Simulation summary

a learned potential, harmonic, on a structure that the potential relaxed and DFT didn't gives HfGeS (P4/nmm) (element: Ge) a lowest optical phonon at Γ (negative if imaginary) by a learned potential of 94 cm⁻¹, a highest phonon at Γ without the LO shift by a learned potential of 314 cm⁻¹, a lowest phonon among the waves that double the cell (negative if imaginary) by a learned potential of 53 cm⁻¹, a most imaginary phonon (negative, or 0 if there is none) by a learned potential of 0 cm⁻¹, a top of the phonon spectrum by a learned potential of 328 cm⁻¹ and a mean phonon frequency by a learned potential of 202 cm⁻¹.

DFT (r2SCAN) gives CsCd2 (Cmcm) a density of 5.56 g/cm³, an energy above competing phases of 28 meV/atom, a cohesive energy of 1.00 eV/atom and a states at Fermi level of 0.58 per eV per atom.

DFT-PBEsol gives RbCu2Si (rubidium copper silicide) (R-3m) a phonon-limited resistivity at 300 K of 19.3 μΩ cm.

r2SCAN+rVV10 predicts that ThTiBr8 (thorium titanium bromide) (Cm) has an energy above competing phases of 90 meV/atom.

r2SCAN+rVV10 gives Hf2HgB2Te (P-3m1) a share of sunlight that a flat surface absorbs of 43 %, a plasmonic quality −ε1/ε2 at 1064 nm of 0.35, a reflectance at 1064 nm of 64 %, a transmittance of daylight through a film 10 nm thick of 27 % and a contrast of the reflectance between polarisations at 1064 nm of 31 points.

r2SCAN+rVV10 gives AgSbS2 (Fdd2) an energy of formation of -0.24 eV/atom. Measurements on AgSbS2 (phase not stated) find a formation enthalpy of -103 kJ/mol (298 K, EMF).

phonons at Γ and the response to a field (r2SCAN+rVV10) predicts that ZnICl (P42/nmc) (temperature: 300, bands: hse06, carriers: holes, doping: 19) has a static permittivity, as AMSET was given it of 5.5 and a polar phonon's effective energy of 22 meV.

AMSET (r2SCAN's bands fitted to HSE06's, with spin-orbit coupling) gives Rb2CaBiI (P4/nmm) (temperature: 300, bands: hse06, carriers: electrons, doping: 19) a mobility of electrons at 300 K by AMSET of 39 cm²/(V s), a mobility of electrons at 300 K by AMSET along the second-best axis of 43 cm²/(V s), a share of polar phonons in the pure crystal's scattering of electrons at 300 K of 100 %, a rate at which polar phonons scatter electrons in the pure crystal at 300 K of 191.6 per ps, a mobility with 10¹⁹ electrons per cm³ at 300 K by AMSET of 126 cm²/(V s) and a conductivity with 10¹⁹ electrons per cm³ at 300 K by AMSET of 201 S/cm.